Calculated properties

At the r2SCAN level, BePb2Si2O7 (C2/c, #15) shows a formation energy per atom of -2.46 eV per atom.
At the r2SCAN level, Fe3Al2O2N (P-3m1) shows a formation energy per atom of -1.43 eV per atom.